Simulation summary

ordered NbNiGe0.5Si0.5 in Pmc2_1, no. 26, (110) surface plane, thickness t = 9.8 Å
functional: OFR2
E_vac − EF: 3.61 eV

As2CaCo2 in Cmme, no. 67
functional: PBEsol+DMFT
largest long-lived d-shell local moment in the paramagnetic state: 0.380 μB
largest equal-time local magnetic moment of any d shell: 1.457 μB